an O vacancy near the interface of monoclinic HfO2(001) on amorphous SiO2 (1.5 Å into the monoclinic HfO2 from interface 1, at a site bonded to 3 Hf) was studied in hybrid DFT (HSE06) (remark: one site in one model; this method missed its lab check), where its defect level (+2/+1) measured from the valence band edge of monoclinic HfO₂ equals 3.39 eV, its (+2/+1) charge-state transition energy measured downward from the bottom of the monoclinic HfO₂ conduction band equals 2.29 eV, its E(+2/+1) − E_V, with E_V of amorphous SiO₂ equals 3.94 eV, its trap depth below the conduction band of amorphous SiO₂, +2/+1 transition equals 3.54 eV, its defect level (+1/0) measured from the valence band edge of monoclinic HfO₂ equals 3.98 eV and its (+1/0) charge-state transition energy measured downward from the bottom of the monoclinic HfO₂ conduction band equals 1.70 eV.